Cl_O in amorphous In-Zn oxide (In:Zn = 1:2), mean over sites, Fermi level at the conduction band minimum, against ½Cl2 and ½O2
functional: HISS
remark: a learned potential made the glass; not checked against measurements
E<sub>form</sub>, charge state +1: 1.57 eV